| compound | system | method | remark | q_Bader of the reacting N atom at the transition state [e] | q_Bader of the reacting H atom at the transition state [e] | q_Bader of the reacting Mo atom at the transition state [e] | q_Bader of the reacting Cl atom at the transition state [e] |
|---|---|---|---|---|---|---|---|
| a-Si3N4 surface bearing 4.3 NH2 groups and 4.3 NH groups per nm² | reaction N-H* + MoO2Cl2 → N-MoO2Cl* + HCl at a full inhibitor layer of 1,2,4-triazole (bound by triazole + NH2* → C2H2N3* + NH3; 3.4 per nm²), less one molecule per cell,, slab cell with a surface area of 1.16 nm² | r²SCAN+rVV10 | one patch of a glass that a learned potential made; the slab has a lower form | -1.67 | 0.42 | 2.50 | -0.56 |